{"compound": "one Co atom on suspended single-layer 1H-WS2 with a vacancy cluster of one W plus three nearest-neighbour S atoms, cut from the top face", "system": "adsorption geometry, approach from the underside", "method": "r²SCAN+rVV10", "remark": "this method missed its lab check", "h above the central plane of the sheet [angstrom]": -0.48}
{"compound": "Fe adatom on a free-standing GaS monolayer containing a single top-layer S vacancy", "system": "at the preferred binding site", "method": "r²SCAN+rVV10", "h above the central plane of the sheet [angstrom]": 0.17, "Bader effective charge of Fe, positive for electron loss [e]": -0.04, "Hirshfeld moment on Fe [μ_B]": 1.90, "total magnetization [μ_B]": 2, "closest Fe–Ga distance [angstrom]": 2.30}
{"compound": "lone antimony atom on a free-standing one-layer h-BN membrane with a 21.8° pentagon/heptagon tilt grain boundary of the N-N bonded type", "system": "adatom arriving from the upper side, at its relaxed position", "method": "r²SCAN+rVV10", "remark": "this method missed its lab check", "h above the central plane of the sheet [angstrom]": 2.17}
{"compound": "Cs adatom on a free-standing 1T-PtSe2 monolayer containing a single top-layer Se vacancy", "system": "at the saddle point for penetration through the sheet", "method": "r²SCAN+rVV10", "h above the central plane of the sheet [angstrom]": -0.74, "Bader effective charge of Cs, positive for electron loss [e]": 0.75, "Hirshfeld moment on Cs [μ_B]": 0.03, "total magnetization [μ_B]": 1, "closest Cs–Pt distance [angstrom]": 3.02, "closest Cs–Se distance [angstrom]": 3.12}
{"compound": "one Ru atom on free-standing monolayer 1H-TaS2 with one S vacancy in the upper face", "system": "at the transition state for passing through", "method": "rev-vdW-DF2", "h above the central plane of the sheet [angstrom]": 0.76, "Bader effective charge of Ru, positive for electron loss [e]": 0.00, "Hirshfeld moment on Ru [μ_B]": 0.64, "total magnetization [μ_B]": 1.07, "closest Ru–S distance [angstrom]": 2.28, "closest Ru–Ta distance [angstrom]": 2.57}
{"compound": "lone zirconium atom on a free-standing one-layer h-BN membrane with a 21.8° pentagon/heptagon tilt grain boundary of the B-B bonded type", "system": "adsorption geometry, approach from the underside", "method": "r²SCAN+rVV10", "remark": "this method missed its lab check", "h above the central plane of the sheet [angstrom]": -1.80}
{"compound": "single Ag adatom on suspended single-layer 1H-MoS2 containing one S vacancy in its upper face, at 4% biaxial tension", "system": "adsorption geometry, approach from the underside", "method": "r²SCAN+rVV10", "remark": "this method missed its lab check", "h above the central plane of the sheet [angstrom]": -3.14}
{"compound": "one Li atom on suspended single-layer 1H-MoS2 with a vacancy cluster of one Mo plus three nearest-neighbour S atoms, cut from the top face", "system": "adatom arriving from the upper side, at its relaxed position", "method": "r²SCAN+rVV10", "remark": "this method missed its lab check", "h above the central plane of the sheet [angstrom]": 2.82}
{"compound": "one Ta atom on suspended single-layer 1H-WS2 with a vacancy cluster of one W plus three nearest-neighbour S atoms, cut from the top face", "system": "adatom arriving from the upper side, at its relaxed position", "method": "r²SCAN+rVV10", "remark": "this method missed its lab check", "h above the central plane of the sheet [angstrom]": 0.29}
{"compound": "one Co atom on free-standing monolayer 1H-WSe2 with one Se vacancy in the upper face", "system": "at the transition state for passing through", "method": "r²SCAN+rVV10", "h above the central plane of the sheet [angstrom]": -1.80, "Bader effective charge of Co, positive for electron loss [e]": 0.26, "Hirshfeld moment on Co [μ_B]": 1.15, "total magnetization [μ_B]": 1, "closest Co–Se distance [angstrom]": 2.15, "closest Co–W distance [angstrom]": 2.21}
{"compound": "1H-WSe2 monolayer, free-standing, with one top-side Se point vacancy and one Mo atom", "system": "adsorption geometry, approach from the underside", "method": "r²SCAN+rVV10", "remark": "this method missed its lab check", "h above the central plane of the sheet [angstrom]": -3.51}
{"compound": "one Mo atom on free-standing monolayer 1T-SnS2 with one S vacancy in the upper face", "system": "at its deepest site", "method": "r²SCAN+rVV10", "h above the central plane of the sheet [angstrom]": -1.23, "Bader effective charge of Mo, positive for electron loss [e]": 1.10, "Hirshfeld moment on Mo [μ_B]": 0.00, "total magnetization [μ_B]": 0, "closest Mo–S distance [angstrom]": 2.24, "closest Mo–Sn distance [angstrom]": 2.75}